DFT results

amorphous InGaZnO4 of low density (4.75 g/cm³), In atom (bonded to 5 O; 3.54 Å from the defect) at an O vacancy (charge +2; the missing O was bonded to 1 In and 3 Zn; nearest metals In at 2.0 Å, Zn at 2.0 Å, Zn at 2.3 Å, Zn at 3.1 Å and Zn at 3.2 Å)
functional: LAK on r2SCAN geometries
remark: such values missed their lab check, which had only other elements; a learned potential made the glass; the sign means little, as η is near 1
indium-115 quadrupolar coupling C_Q: -208 MHz